Computed values

Fe7O8 in R-3m, -4.5% uniaxial strain along [0001] / GGA-PBEsol / a: 5.952 Å / lattice parameter c: 14.30 Å / mass density: 5.891 g cm⁻³ / average nearest-neighbor distance: 2.064 Å / minimum first-shell distance around Fe: 2.040 Å / d_max from Fe to its first coordination shell: 2.103 Å
rhombohedral VAlO3 in R3c, no. 161, FM ordering / GGA-PBE / cell volume per atom: 9 Å³/atom
cubic SnP / GGA-PBEsol / formation energy per atom: -0.1 eV atom⁻¹
Mo4SSe7 in Cm, -0.8% uniaxial strain along [010] / PBE+D3(BJ) (remark: doubtful) / m_e*: 0.52 mₑ